Compound, Space group, Functional, Remark, Formation energy [eV per atom], observed
KNaCs2Se2, P4mm, SevenNet-l3i5 (machine-learned potential), -, -0.9, -
CdTlAsSe, R3m, PET-OMat-S (machine-learned potential), -, -0.2, -
KCN, Pmmn, DFT-HSE06, -, -0.3, "KCN (Fm-3m): formation enthalpy -112.5 kJ/mol, or -0.3887 eV/atom (298 K)"
Li2CdBr4, P-42m, MACE-MPA-0 (machine-learned potential), -, -1.4, -
BaPdCuGa, R3m, r²SCAN+SOC, -, -0.5, -
Pb5S2Se3, R-3m, DFT-HSE06, -, -0.6, -
Hf3Se5Te, P3m1, vdW-DF-cx, doubtful: it includes the strain energy of another functional's geometry, -1.3, -
Cs2PbH4, I4/mmm, DFT-HSE06, -, 0.0, -
Cd3Hg3SeTe5, Pmm2, PET-OMat-S+D3(BJ) (machine-learned potential), -, -0.2, -
HfWB2, Amm2, DFT-r2SCAN, -, -0.7, -
Ti3Os, Immm, DFT-HSE06, -, -0.5, -
In5Al2As4Bi3, R3m, vdW-DF2, doubtful: it includes the strain energy of another functional's geometry, -0.1, -
YTiAu2Ge2, P3m1, DFT-r2SCAN, -, -0.6, -
Na2Al2S3Te, C2, DFT-r2SCAN, -, -1.3, -
Cu3AuIn8, Pm-3m, DFT-r2SCAN, -, -0.1, -
Cd3HgZn2Te6, P3m1, DFT-r2SCAN, -, -0.5, -
YCo2BSi, I4mm, TM, -, -0.7, -
LiAgIn2SeS3, P1, MACE-MPA-0+D3(BJ) (machine-learned potential), -, -0.7, -
In5P4Sb, Imm2, r²SCAN+D3(BJ), doubtful: it includes the strain energy of another functional's geometry, -0.3, -
Cu5Si, P-62m, DFT-PBEsol, -, -0.1, -
LaHAt2, P63/mmc, r²SCAN+D3(BJ), -, -1.5, -
Sc3Bi2Se, Immm, OFR2, -, -1.1, -
In2GeBr2I2, C2/m, DFT-PBEsol, -, -0.6, -
NbCoRuSi2, I-4m2, DFT-HSE06, "doubtful: the cells may be in different spin or electronic states, so their differences needn't come from the stated change", -0.5, -